Computed values

We ran RPBE on rescaled r²SCAN geometries on interstitial C in TiN (Fm-3m) (another low site, C takes a site of N and pushes that atom out, C next to 1 N, host N displaced off the lattice sites, 0.44 Å from the nearest ideal N site) (remark: not checked against measurements) and found that its energy relative to r2SCAN's most stable site (C next to 1 N, host N displaced off the lattice sites), without zero-point energy is 0.14 eV.

We ran PBEsol on rescaled r²SCAN geometries on the Cᵢ defect in divanadium nitride (P3̄1m) (another low-lying site, C displaces N and occupies its site, adjacent to 6 V (host N off the lattice sites), 0.01 Å from the nearest ideal N site) (remark: not checked against measurements; the lowest interstitial has a host atom off its site, which may take a high barrier to reach) and found that its energy relative to the most stable r2SCAN site (C with 6 V and 1 N neighbors, host N displaced off the lattice sites) excluding zero-point energy is 0.08 eV.

We ran DFT-r2SCAN on interstitial He in Ta2N (P-31m) (another low site, He next to 4 Ta and 1 N, 1.72 Å from the nearest ideal Ta site) (remark: not checked against measurements) and found that its energy above the r2SCAN ground-state configuration (He coordinated by 3 Ta and 3 N, ZPE not included) is 0.10 eV.